Computed values

Compound	Space group	System	Functional	Remark	Surface energy relative to the bulk and H2 molecules [J/m²]
zinc-blende SiGe	F-43m	(110) surface, 9.9 Å film, hydrogen-capped	PBE	-	0.235
(10$\bar{1}$0)-oriented 4H-Ge surface	-	13.9 Å film, hydrogen-capped	rev-vdW-DF2	doubtful: it includes the strain energy of another functional's geometry	0.541
(001)-oriented diamond cubic Si surface	-	10.9 Å film, hydrogen-capped	PBEsol	-	0.489